Computed values

Q: What does hybrid DFT (HSE06) give for the O–C complex (ON–CN) in wurtzite aluminium nitride (P63mc) (in its lowest form at each charge) (remark: not checked against measurements)?
A: The lowest principal value of the force dipole tensor at defect charge q = 0 (positive when it dilates the crystal) is 3.0 eV, the middle principal value of the elastic dipole tensor P_ij at q = 0 (positive = expands the crystal) is 4.3 eV and the highest principal component of the elastic dipole tensor, P_max (charge state 0, positive for expansion of the host) is 5.2 eV.

Task: estimate the RPBE result for 4-atom Al nucleus on Al(111) (homoepitaxy) (lowest form found, unreacted with the surface) (remark: the same calculation in r2SCAN+rVV10 missed its lab check).
Answer: −E_form per atom of the adsorbed cluster, relative to isolated adatoms (positive = stable) 0.37 eV, adatom detachment energy (one atom, final state an isolated adatom) 0.54 eV, formation energy per metal atom (reference: bulk metal) 0.34 eV, cluster binding energy per atom with respect to atoms in vacuum (> 0 if bound) 2.82 eV and energy required to break up into separate 2- and 2-atom clusters on the surface 0.78 eV

Task: estimate the DFT (PBEsol) result for a 5-atom Cu cluster on β-Si3N4(0001) with 6.0 Si-H and 6.0 NH per nm² (unreacted with the surface) (remark: the same calculation in r2SCAN+rVV10 missed its lab check; rests on an intact structure that is metastable against reacting with the surface; the flat form may be barely stable, or a saddle; the flat form isn't level).
Answer: energy of the heaped or upright form less the flat-lying form -0.71 eV

Task: estimate the CCSD(T)//PBE0-D3(BJ) result for the gas-phase reaction V(NtBu)(NMe2)3 → V(NtBu)H(NMe2)2 + MeN=CH2 (remark: not checked against measurements).
Answer: H_TS − H_reactants at 298 K, single step 185.1 kJ mol⁻¹

Q: What does LAK give for cubic Laves phase YRh2 (r2SCAN structure)?
A: The ρ₀λ figure of merit in the constant-mean-free-path approximation is 16.1 ×10⁻¹⁶ Ω m².

Task: estimate the scalar-relativistic MP2 result for a single gas-phase pair of neutral Zr and In atoms (lowest electronic state found, spin-unrestricted) (remark: unlike r2SCAN's).
Answer: number of spin-up minus spin-down electrons with the atoms 1.2 Å apart 3, number of spin-up minus spin-down electrons with the atoms 1.3 Å apart 3, number of spin-up minus spin-down electrons with the atoms 1.4 Å apart 3, number of spin-up minus spin-down electrons with the atoms 1.5 Å apart 1, number of spin-up minus spin-down electrons with the atoms 1.6 Å apart 1 and number of spin-up minus spin-down electrons with the atoms 2 Å apart 5

Task: estimate the transition-state theory on ωB97M-V//PBE0-D3(BJ) result for the gas-phase reaction SiMe3(O2CH) → SiHMe3 + CO2 (remark: not checked against measurements).
Answer: lg(k∞/s⁻¹) at T = 200 °C -13.3, lg(k∞/s⁻¹) at T = 300 °C -8.7 and lg(k∞/s⁻¹) at T = 400 °C -5.4

Q: What does HSE06-D3(BJ)//r2SCAN+rVV10 give for the reaction Si2H6(g) → SiH3* + SiH3* (dissociative adsorption) at the two atoms of one dimer (bare Si and bare Si) on H-passivated Si(001)-2×1, except at the reaction site, with a single subsurface Sn atom just below that site (2.36 nm² cell) (remark: not checked against measurements)?
A: The E_ads before reaction (negative = bound) is -0.68 eV and the E(product) − E(separated reactants) is -2.80 eV.

Task: estimate the DFT (r2SCAN) result for the 12 O atoms (those within 4 Å of the defect) at an O vacancy (charge 0; the missing O was bonded to 1 In, 1 Ga and 2 Zn; nearest metals Ga at 1.7 Å, Zn at 1.9 Å, Zn at 2.0 Å, In at 2.9 Å and Ga at 3.2 Å) in a-In–Ga–Zn–O with cation ratio In:Ga:Zn = 4:2:3 (remark: not checked against measurements; a learned potential made the glass).
Answer: initial-state contribution to the mean oxygen 1s binding-energy shift from the same atoms in the absence of the defect -0.01 eV

Q: What does ωB97M-V/SMD//B3LYP-D4 give for the third transition state in the aqueous cleavage of the Si-H bond of Si(GeH3)F2-H (a cluster model of SiGe) by HF2⁻ (3 further explicit waters, etchant at 1 mol/L, associative path; at this point: Si-H breaks and H transfer)?
A: The Wiberg bond order between the central Si and the leaving H is 0.39, the IAO charge on the central Si atom is 1.62 e and the leaving H atom charge (IAO) is -0.27 e.

Q: What does r2SCAN-D4//ωB97X-D3(BJ) give for the gas-phase dissociative electron attachment e⁻ + AsH2(OtBu) → AsH(OtBu) + H⁻ (remark: not checked against measurements)?
A: The reaction threshold energy from thermochemistry at 0 K is 2.11 eV.

Q: What does transition-state theory on r2SCAN+rVV10 give for the etch step *WO2 + *F → WO2F(g) (the W is an adatom, and takes F from the terrace) on W(110) with 8.0 F per nm² on its terrace (1.13 nm² cell) (remark: not checked against measurements; a higher saddle may lie on the way; the products lie above the transition state)?
A: The log10(k [s⁻¹]) of the activated step at 25 °C is -4.6, the log10(k [s⁻¹]) of the activated step at 250 °C is 2.9 and the log10(k [s⁻¹]) of the activated step at 600 °C is 6.9.

Q: What does RPBE give for bulk self-diffusion of iridium (remark: the same calculation in r2SCAN missed its lab check)?
A: The E_a (diffusion, incl. any defect formation) is 4.07 eV.

Q: What does ωB97M-V/C-PCM//B3LYP-D4 give for the aqueous Si–O cleavage reaction between NH2OH (reacting at its O site) and Si(OSiH3)F2-OSiH3 (a molecular model of SiO2) (3 further explicit waters, etchant at 1 mol/L, associative path) (remark: this method missed its lab check)?
A: The ΔG‡(25 °C, largest rise from reactants or any earlier minimum, incl. off-path) is 63.0 kJ mol⁻¹ and the log₁₀(k_TST/s⁻¹) per bond (25 °C, [etchant] = 1 M) is 1.8.

Task: estimate the HSE06 on r2SCAN geometries result for an O atom (bonded to 4 In at 2.13 to 2.27 Å) in non-crystalline In-Ga oxide of metal composition In:Ga = 3:1 (defect-free, quenched sample 4) (remark: such values missed their lab check; a learned potential made the glass).
Answer: ¹⁷O quadrupolar coupling constant C_Q -0.93 MHz

Q: What does RPBE//rev-vdW-DF2 give for AlH(CH3)2Cl* → AlH(CH3)Cl* + CH3* on Al-terminated γ-TiAl(110) (remark: a bond is so stretched that an adsorbate may be little more than its pieces; a lower path, on which other bonds change too, may exist; further bonds break past the saddle)?
A: The activation barrier relative to the adsorbed reactant is 0.30 eV.

Q: What does RPBE give for interstitial O at the coincidence interface of C54 TiSi2(001) with Ta-terminated WC-type TaN(0001) (one solute atom per 1.38 nm², matched at 7:19 surface cells, rotated by 4.2°, TaN strained by -1.2% and -1.8%, with a the shortest axis and c the longest) (remark: the same calculation in r2SCAN missed its lab check; an idealized interface, with no sites tried inside the TaN; the conductor would break within itself first)?
A: The Rice-Wang ΔW_sep per solute, solute retained on the cleaved TaN surface (< 0 embrittling) is -2.20 eV.

Task: estimate the PBEsol on HSE06 geometries result for the B–B complex (BC–BC) in 4H-carborundum (P63mc) (4H polytype, charge -1, spin 1/2, on the quasi-cubic site of C and the quasi-cubic site of C, about Cs symmetry, nucleus: Si with 3 C at 1.89 to 1.91 Å and 1 B at 1.92 Å, 1.92 Å from the atom with the most spin, mean of 2 alike) (remark: the isotropic part lacks core polarization).
Answer: Fermi-contact hyperfine coupling a for silicon-29 10.3 MHz and ²⁹Si anisotropic HFCC A_aniso (A∥ = A_iso + 2A_aniso) 0.21 MHz

Q: What does LAK with a full core hole on r2SCAN geometries give for an O atom (neighbours Zn at 1.91 Å (which has 4 O), In at 2.02 Å (6 O), In at 2.03 Å (6 O)) in a-In–Ga–Zn–O with cation ratio In:Ga:Zn = 3:1:1 (defect-free, quenched sample 1, 1 eV broadening, energy scale calibrated to ZnO's measured peak) (remark: not checked against measurements; a learned potential made the glass)?
A: The σ_peak (O K-edge absorption, 1st of 3 peaks) is 0.86 Mb, the cross section at the 2nd of 3 maxima in the O K-edge NEXAFS is 0.57 Mb and the absolute height of the 3rd of 3 oxygen K-edge absorption peaks is 0.45 Mb.

Task: estimate the transition-state theory on CCSD(T)//PBE0-D3(BJ) result for the gas-phase reaction SiEtF3 → SiHF3 + C2H4 (remark: not checked against measurements).
Answer: lg(k∞/s⁻¹) at T = 200 °C -28.0, lg(k∞/s⁻¹) at T = 300 °C -20.9 and lg(k∞/s⁻¹) at T = 400 °C -15.9

Task: estimate the scalar-relativistic LDA result for a single gas-phase pair of neutral F and Y atoms (lowest electronic state found, spin-unrestricted) (remark: unlike r2SCAN's).
Answer: number of spin-up minus spin-down electrons with the atoms 0.3 Å apart 2, number of spin-up minus spin-down electrons with the atoms 0.35 Å apart 2, number of spin-up minus spin-down electrons with the atoms 0.4 Å apart 2, number of spin-up minus spin-down electrons with the atoms 0.45 Å apart 2, number of spin-up minus spin-down electrons with the atoms 0.5 Å apart 2 and number of spin-up minus spin-down electrons with the atoms 0.6 Å apart 2

Q: What does r2SCAN-D4/SMD//B3LYP-D4 give for the aqueous reaction H2O + H12Si6 (SMILES [SiH2]1[SiH2][SiH2][SiH2][SiH2][SiH2]1) → SiH2(OH)(SiH2SiH2SiH2SiH2SiH3) (undissociated molecules at 1 mol/L in pure water, no explicit solvent) (remark: checked against only a few measurements)?
A: The Δ_rG(25 °C) is -32.5 kJ mol⁻¹.

Task: estimate the HSE06 on r2SCAN geometries result for an O atom (bonded to 3 Ga at 1.84 to 1.92 Å) in a-In–Ga–Zn–O with cation ratio In:Ga:Zn = 1:2:1 (defect-free, quenched sample 2) (remark: such values missed their lab check; a learned potential made the glass).
Answer: ¹⁷O quadrupolar coupling constant C_Q 4.48 MHz

Q: What does DFT (LDA) give for Al-doped t-Hf0.5Zr0.5O2 (P42/nmc) with 6.25% cation substitution, 1.56% charge-compensating and 3.12% uncompensated O vacancies per O site (stress-free, one quasi-random Hf15Zr15Al2O61 cell) (remark: not checked against measurements; the cell is held, and may deform if free)?
A: The mean high-frequency relative permittivity is 5.79.

Q: What does PBE0-D3(BJ)//ωB97X-D3(BJ) give for the reaction SnF3I(g) → SnF3(g) + I(g) (remark: not checked against measurements)?
A: The bond dissociation energy at 0 K is 2.46 eV.

Task: estimate the HSE06 on r2SCAN+rVV10 geometries result for a substrate-free HfO2 film with a thickness of 2 cation layers, cut parallel to the (010) plane of the polar Pca21 crystal (polar axis c, bare) (remark: not checked against measurements; the k-mesh can miss a band edge).
Answer: E_vac − E_VBM averaged over both surfaces 8.27 eV, electron affinity E_vac − E_C (avg. of both sides) 3.20 eV and computed bandgap energy (counting any surface states) 5.07 eV

Q: What does ωB97M-V without VV10//ωB97X-D3(BJ) give for gaseous 1,2,4,5-C6H2F4 (name: 1,2,4,5-tetrafluorobenzene)?
A: The magnitude of the dipole moment is 0.00 D and the isotropic static electronic polarizability is 10.4 Å³.

Task: estimate the PBE0-D3(BJ)//ωB97X-D3(BJ) result for the gas-phase ion-pair formation e⁻ + tmeda → CH2NMe2⁺ + CH2NMe2⁻ + e⁻ (parent molecule: tetramethylethylenediamine) (remark: not checked against measurements).
Answer: reaction threshold energy from thermochemistry at 0 K 8.90 eV

Q: What does hybrid DFT (HSE06) give for a P-for-F substitution (PF) in alpha-calcium difluoride?
A: The distance between P and its nearest neighbor Ca in the -2 charge state is 2.52 Å and the off-center displacement of P (charge state -2) is 0.71 Å.

Task: estimate the DFT (r2SCAN) result for Al,Y-codoped polar orthorhombic (Pca2_1) Hf0.5Zr0.5O2 with Al on 6.25% and Y on 6.25% of the cation sites and compensating vacancies on 3.12% of the O sites (stress-free, one quasi-random Hf14Zr14Al2Y2O62 cell) (remark: not checked against measurements).
Answer: mean high-frequency relative permittivity 4.70

Q: What does rev-vdW-DF2 give for the reaction MeCpH* → (MeCp)* + H* on Rh(111) (MeCpH: 1-methylcyclopentadiene) (remark: not checked against measurements)?
A: The reaction energy relative to isolated adsorbed species, without coadsorbate interactions is -0.57 eV.

Q: What does DFT (r2SCAN) give for antipolar o-Hf0.5Zr0.5O2 (Pbca) with Ge substituted at 9.38% of the cation sites (stress-free, one quasi-random Zr15Hf14Ge3O64 cell) (remark: not checked against measurements)?
A: The smallest of the three pseudocubic lattice parameters is 5.006 Å, the intermediate pseudocubic lattice parameter is 5.071 Å and the long-axis lattice parameter of the pseudocubic cell is 5.217 Å.